- amorphous multicomponent oxide with In, Ga and Zn cations in a mole ratio of 1:1:2, O atom (bonded to 1 In, 1 Ga and 1 Zn at 1.83 to 2.11 Å), defect-free, quenched sample 5: HSE06 on r2SCAN geometries (remark: such values missed their lab check; a learned potential made the glass) oxygen-17 quadrupolar coupling C_Q 4.66 MHz
- RhAl (Pm-3m), free-standing 1.2 nm diameter [110] nanowire, 36 atoms per repeat, as Al18Rh18, 300 K, current along the wire: PBEsol + non-self-consistent spin-orbit coupling on rescaled r2SCAN geometries (remark: not checked against measurements; a slightly lower magnetic state may exist) ballistic Landauer conductance 8.49 G₀, Sharvin conductance per unit cross section G_Sh/A 0.585 ×10¹⁵ S/m², bulk-normalized ballistic conductance per area 1.39, electrical conductivity normalized to the bulk value for the same constant relaxation time 0.695
- SiH3(NEt2) adsorbed on bare monoclinic HfO2(-111), coverage 0.76 per nm², intact: RPBE-D3//r2SCAN+rVV10 (remark: not checked against measurements) adsorption energy, negative when adsorption is favourable -1.36 eV
- gas-phase reaction Ti(NEt2)4 + HF → TiF(NEt2)3 + HNEt2: ωB97M-V//PBE0-D3(BJ) (remark: not checked against measurements; the reactants first form a complex; the barrier from the reactants' complex may be much higher) enthalpy of activation at 298 K (one step, relative to separated reactants) -42.3 kJ mol⁻¹, ΔG‡ (298 K, 1 bar), one step, relative to separated reactants 8 kJ mol⁻¹, ΔG‡ (500 K, 1 bar), one step, relative to separated reactants 42 kJ mol⁻¹, ΔG‡ (700 K, 1 bar), one step, relative to separated reactants 76 kJ mol⁻¹
- InAs (F-43m) with C on 6.25% of the As sites (1.1×10²¹ cm⁻³), periodic array of neutral dopants, at the undoped r2SCAN+rVV10 lattice, no spin-orbit coupling: LAK on r2SCAN geometries (remark: not checked against measurements) band velocity at the Fermi surface normalized to the undoped band's (corrected for the dopant array's band folding) 0.95, spectral weight of the unfolded band at the Fermi surface 96 %, site-projected band weight on C (Fermi surface) 3.6 %, projected weight of the undoped band on the atom to be replaced, at the Fermi surface 4.5 %
- wurtzite ZnO doped with 8.33% Ca on the cation sites, (0001) film at -2% biaxial strain, one quasi-random Zn44Ca4O48 cell: r2SCAN+rVV10 average Born effective charge of Zn perpendicular to the c axis 2.04 e, mean c-axis Born effective charge of Zn 2.14 e, average Born effective charge of Ca perpendicular to the c axis 2.31 e, mean c-axis Born effective charge of Ca 2.33 e, average Born effective charge of O perpendicular to the c axis -2.06 e, mean c-axis Born effective charge of O -2.15 e
- β-Si₃N₄(0001) (NH₂: 6.0 nm⁻², NH: 6.0 nm⁻²), band of the N-H stretch of NH bonded to Mo and N (mixed with the antisymmetric N-H stretch of hydrogen-bonded NH2 bonded to N; one mode per cell) at the reacting site after the step N-MoF5* + N2H4 → N-MoF4(NHNH2)* + HF (earlier: MoF6 binds at N-H and loses F as HF; one surface proton had also moved), 1.5 nm² cell: DFT (PBEsol) (remark: such values missed their lab check in r2SCAN+rVV10; the product may have lower forms) harmonic frequency 3417 cm^-1
- [Zn(NH₃)₂(H₂O)₄]²⁺(aq), octahedral, singlet: ωB97M-V/SMD//B3LYP-D4 with no outer waters HOMO level -11.000 eV, LUMO energy (may be a diffuse state) 0.437 eV, continuum solvation energy -857.1 kJ mol⁻¹, dipole moment about the center of mass 4.73 D
- gaseous ZrMeCl2⁻, anion of: dichloro(methyl)zirconium: ωB97M-V//ωB97X-D3(BJ) (remark: a ground state's spin is unsure) ground-state 2S + 1 value 1
- the gas-phase dissociative ionization e⁻ + SnF3(OH) → SnF3⁺ + OH + 2 e⁻: PBE0-D3(BJ)//ωB97X-D3(BJ) (remark: not checked against measurements) thermochemical reaction threshold ΔE(0 K) 13.64 eV
- single Hf atom on suspended single-layer 1H-MoS₂ with one V_S in the top face, where it lands from below: r2SCAN+rVV10 Bader charge on the Hf atom 1.53 e, Hf magnetic moment (Hirshfeld) 0.99 μ_B, total spin magnetic moment 4 μ_B, nearest-neighbor Hf–S distance 2.31 angstrom, nearest-neighbor Hf–Mo distance 3.25 angstrom
- gaseous TaCl5(NHMe2)⁺, doublet, in loosely held pieces, cation of: pentachloro(dimethylamine)tantalum: ωB97X-D3(BJ) shortest Ta–Cl interatomic distance 2.237 angstrom, Ta–N separation 4.511 angstrom